monoclinic MgZn6O7 [Cm, no. 8], neutral O vacancy (site 7 of 7), 28 atoms per supercell by M06-2X → theoretical widest DOS gap near the Fermi level E_F 4.964 eV, theoretical occupied-unoccupied gap 4.964 eV
monoclinic TiNbCN [C2/m, no. 12], (100) slab, 8.7 Å thin film by HSE → theoretical energy gap 0.00 eV
InFeIr2O7 [Imma] by PET-OMat-S (machine-learned potential) (remark: not the ground state) → volume 11.6 Å³/atom
stannite Cu2ZnGeS4 [I-42m], W substituting for Zn, 1 in 4 by HSE (remark: doubtful) → total spin magnetic moment of the cell 2 μB
tetragonal TiNb2WCo2 [I4mm, no. 107] by optB88-vdW (remark: doubtful: it includes the strain energy of another functional's geometry) → Ti3WCo2–Nb3WCo2 mixing energy (P4/mmm endmembers as reference) -4.949 meV atom⁻¹
orthorhombic Pt2Cu [Cmcm, no. 63], (001) slab, 5.8 Å thin film by r²SCAN → γ_surf 2.13 J/m^2
monoclinic Ti2CoCu3Al2 [Pm, no. 6], neutral Co antisite on the Cu site (next to 3 Al, 2 Co, 2 Cu and 2 Ti), 32 atoms per supercell by r²SCAN → average outward relaxation of the first-neighbor shell around the defect -0.025 Å, maximum host-atom displacement 0.163 Å
NiAs-type TiSe, Li-on-Ti substitution, substituted fraction x = 1/18 by HSE12s → near-Fermi-level density of states (DOS, window half-width ≈ 0.4 eV) 0.495 states/eV per atom
HfRhSi [Pnma] by TM → near-Fermi-level density of states (DOS, window half-width ≈ 0.4 eV) 0.606 states/eV per atom
monoclinic As2O3 [C2, no. 5], atomically thin sheet, 2 layers thick by DFT-LDA → electron affinity χ 2.46 eV
tetragonal GaSb [P4_2/mnm, no. 136], (001) slab, 6.5 Å thin film by vdW-DF2 (remark: doubtful: it includes the strain energy of another functional's geometry) → γ_surf 0.35 J/m^2
tetragonal Fe4GaAl5 [P4/mmm, no. 123] by r²SCAN → near-Fermi-level density of states (DOS, window half-width ≈ 0.4 eV) 0.511 states/eV per atom, spin polarization near the Fermi level -39.68 %, maximum local spin moment 2.025 μB